Calculated properties

## YLiS$_{2}$ (space group R$\bar{3}$m)
HSE06@PBE results
theoretical bandgap: 2.89 eV

## Mo$_{2}$WS$_{6}$ (space group Cm), atomically thin sheet, 2-layer
DFT-HSE06 results
theoretical bandgap: 1.72 eV

## MgSiO3, (001) film, about 7 Å thick
HSE06@PBE results
theoretical bandgap: 5.04 eV

## Na$_{2}$S$_{3}$ (space group Cmc2$_{1}$)
GW (G0W0@PBE) results
theoretical bandgap: 2.45 eV

## Sc$_{2}$Se$_{2}$Te (space group R$\bar{3}$m)
optB86b-vdW results
theoretical bandgap: 1.00 eV

## fluorite CaF$_{2}$
DFT-r2SCAN results
theoretical bandgap: 8.07 eV
lab value: band gap = 12.0 eV (approximate value)

## Si$_{2}$SnGe (space group Pmm2)
DFT-PBEsol results
theoretical bandgap: 0.00 eV

## In2SeS (space group Cm)
DFT-HSE06 results
theoretical bandgap: 1.31 eV

## CdMgO$_{2}$ (space group P3m1)
WC results
theoretical bandgap: 0.76 eV

## wurtzite AlN, (11$\bar{2}$0) surface, 7.8 Å thick
DFT-PBE results
theoretical bandgap: 2.70 eV
lab value: bulk AlN (2H, P63mc): band gap = 6.2 eV (300 K)

## wurtzite ZnS (space group P63mc)
PBE0 results
theoretical bandgap: 4.04 eV
lab value: band gap = 3.91 eV (2H, 2 K, gap at Gamma)

## GeSiO$_{4}$ (space group P2$_{1}$), (0 0 1) surface, 14.3 Å thick
PBEsol+D3(BJ) results
theoretical bandgap: 2.56 eV